crystal  symmetry  system  method  remark  top zone-centre optical mode [cm^-1]
ZrV3Si8  C222, orthorhombic  -  SevenNet-l3i5 (machine-learned potential)  without LO-TO splitting  463
Au3Ga  Pm-3m  -  GGA-PBEsol  without LO-TO splitting  141
HfNbGe4  F222, orthorhombic  -  PET-MAD-S 1.6 (machine-learned potential)  without LO-TO splitting  249
SrNi2As2  I4/mmm, tetragonal  (001) biaxial strain, ε = +2%  RPBE  without LO-TO splitting  203
beta-tritin tetranitride  -  -  PET-OMat-S (machine-learned potential)  without LO-TO splitting  735
Y2ScInN4  P4mm, tetragonal  -  PET-OMAD-S (machine-learned potential)  without LO-TO splitting  614
carbon (C)  -  free-standing 2D crystal, uniaxial strain of +4.8% in the sheet plane, transverse to the shortest primitive vector, no Poisson relaxation  PET-OMAD-S (machine-learned potential)  without LO-TO splitting  1471
Ga3In3As2Sb4  Cm  -  PET-OMAD-S (machine-learned potential)  without LO-TO splitting  224
CuAu-ordered GaSb0.5As0.5  -  (100) biaxial strain, ε = -1.6%  optB88-vdW  without LO-TO splitting  246
TiTa8AlC6  P-6m2, hexagonal  -  GGA-PBE  without LO-TO splitting  679
Cd3Ga2SnO8  Cm, monoclinic  -  MACE-MPA-0 (machine-learned potential)  without LO-TO splitting  599
WSSe  -  free-standing 2D crystal, in-plane strain: -2%, biaxial  Stillinger-Weber (force field)  without LO-TO splitting  482